Crystal & Space group & Theory & Formation energy [eV/atom] & observed \\
\hline
orthorhombic Li$_{2}$CO$_{3}$ (lithium carbonate) & Cmc2$_{1}$ & HSE06 & -1.95 & Li2CO3 (C2/c): formation enthalpy = -289.7 kcal/mol (298 K) \\